{"compound": "bilayer of GaSe-type Ga2SSe (Se-Ga-Ga-S from the bottom) on GaSe midway between AbbA BccB and AbbA CaaC stacking", "system": "site letters run upward, cations lowercase and anions uppercase, layers constrained to equal in-plane lattice constants", "method": "DFT-LDA", "remark": "not checked against measurements", "energy referenced to the AbbA BccB configuration [meV per unit cell]": 13.32, "interlayer spacing d (between the facing atomic planes) [Å]": 3.259, "dipole potential step (upper vacuum relative to lower vacuum) [mV]": -223.4}
{"compound": "bilayer of GaSe-type In2SeTe (Se-In-In-Te from the bottom) with its upper layer shifted 7/12 of the cell's long diagonal from AbbA AbbA stacking", "system": "sites lettered from the bottom, anions in capitals, AbbA BccB is at 1/3", "method": "r²SCAN+rVV10", "remark": "not checked against measurements", "energy referenced to the AbbA BccB configuration [meV per unit cell]": 14.05, "interlayer spacing d (between the facing atomic planes) [Å]": 3.339, "dipole potential step (upper vacuum relative to lower vacuum) [mV]": 520.4}
{"compound": "a bilayer of GaSe-type In2SSe (S-In-In-Se from the bottom) on GaSe-type In2SSe (Se-In-In-S from the bottom) in AbbA AbbA stacking", "system": "sites lettered from the bottom, anions in capitals", "method": "r²SCAN+rVV10", "remark": "not checked against measurements", "energy referenced to the AbbA BccB configuration [meV per unit cell]": 95.12, "interlayer spacing d (between the facing atomic planes) [Å]": 3.795}